DFT results

| crystal | space group | system | method | result |
|---|---|---|---|---|
| Sr3Ta2TiO9 (strontium tantalum titanium oxide) | P-3m1, #164 | - | LDA (VWN) | density of states within about 0.4 eV of the Fermi energy 0.224 states/eV per atom |
| Y8Te3 (yttrium telluride) | R-3m, #166 | - | rMGGAC | density of states within about 0.4 eV of the Fermi energy 0.984 states/eV per atom |
| ordered Hf0.5Zr0.5Sb0.5As0.5 | P63mc, #186 | - | DFT-PBEsol | density of states within about 0.4 eV of the Fermi energy 0.282 states/eV per atom; ΔE relative to the P-6m2 configuration -0.876 meV/atom |
| Hf-V compound HfV | Pm-3m, #221 | ↑↑ spin arrangement | OFR2 | density of states within about 0.4 eV of the Fermi energy 0.982 states/eV per atom; electron spin polarization in an energy window around EF -26.22 %; highest spin magnetic moment among all atomic sites 1.991 μ_B |
| YSbS | Pmmn, #59 | fixed YAsS cell | TASK | density of states within about 0.4 eV of the Fermi energy 0.058 states/eV per atom |
| Fe-Co-Ni-Pd compound Fe4Co6NiPd5 | P-1, #2 | - | BEEF-vdW | density of states within about 0.4 eV of the Fermi energy 1.051 states/eV per atom; electron spin polarization in an energy window around EF -69.48 %; highest spin magnetic moment among all atomic sites 2.688 μ_B |
| V6CrGe (vanadium chromium germanide) | P-3, #147 | - | DFT-r2SCAN | density of states within about 0.4 eV of the Fermi energy 0.991 states/eV per atom; ΔE relative to the Pm-3 configuration -7.994 meV/atom |
| Y-Co-Cu compound Y3Co7Cu2 | R-3m, #166 | fixed Y3Co7Pt2 cell | DFT-HSE06 | density of states within about 0.4 eV of the Fermi energy 0.412 states/eV per atom; electron spin polarization in an energy window around EF 1.61 %; highest spin magnetic moment among all atomic sites 2.009 μ_B |
| ordered GaP0.5As0.5 | P-3m1, #164 | fixed Al2PAs cell | DFT-HSE06 | density of states within about 0.4 eV of the Fermi energy 0.240 states/eV per atom |
| V5Rh6Ni | Immm | - | DFT-HSE06 | density of states within about 0.4 eV of the Fermi energy 0.545 states/eV per atom |
| InGa6N4As3 | R3m | - | DFT-r2SCAN | density of states within about 0.4 eV of the Fermi energy 0.090 states/eV per atom |
| Ag2CuInS4 (silver copper indium sulfide) | Aem2, #39 | - | vdW-DF-cx | density of states within about 0.4 eV of the Fermi energy 0.637 states/eV per atom |
| CuCr5Se8 (copper chromium selenide) | F-43m, #216 | - | WC | density of states within about 0.4 eV of the Fermi energy 0.306 states/eV per atom; electron spin polarization in an energy window around EF 93.53 %; highest spin magnetic moment among all atomic sites 3.481 μ_B |
| Y-Sc-Zn-Al compound Y2ScZn6Al6 | Fmmm, #69 | uniaxial [001] strain of +1.2% | DFT (LDA) | density of states within about 0.4 eV of the Fermi energy 0.293 states/eV per atom |
| Mn-Fe-Co-Ni compound Mn3FeCo2Ni6 | Pmm2, #25 | (001) in-plane biaxial strain of -2% | HISS | density of states within about 0.4 eV of the Fermi energy 0.350 states/eV per atom; electron spin polarization in an energy window around EF -52.92 %; highest spin magnetic moment among all atomic sites 3.836 μ_B |
| Mo2W2PdPt7 | Pmm2 | +1.5% biaxial strain in the (001) plane, other dimensions held | DFT-PBEsol | density of states within about 0.4 eV of the Fermi energy 0.575 states/eV per atom; energy relative to the unstrained structure 14.59 meV/atom; ⟨σ∥⟩ (tension positive) 10.16 GPa |